Within DD-RSH-CAM, K on In's site in zinc-blende InP (space group F-43m) (remark: further charges may be stable) is found to have a transition level above valence band (0/-1) of 0.96 eV, a transition level below conduction band (0/-1) of 0.50 eV, a transition level above valence band (-1/-2) of 1.07 eV and a transition level below conduction band (-1/-2) of 0.39 eV.
The (0001) surface of hexagonal In1 Te1 (space group No. 194) (top layer Te, then In, from the bulk band edges) was studied in HSE06, where its ionization potential equals 5.04 eV.
A F vacancy (VF) in monoclinic Ba2 F10 Mg3 (space group No. 12) (Wyckoff site 4i, x = 0.26, y = 0, z = 0.72) was studied in DD-RSH-CAM, where its transition level above valence band (+1/0) equals 10.15 eV, its transition level below conduction band (+1/0) equals 3.26 eV, its transition level above valence band (0/-1) equals 11.17 eV and its transition level below conduction band (0/-1) equals 2.23 eV.
Within r2SCAN+rVV10, the (101) surface of tetragonal Al1 Cu1 Se2 (space group No. 84) (top layer Se, then AlSe) is found to have a surface energy of 0.50 J/m².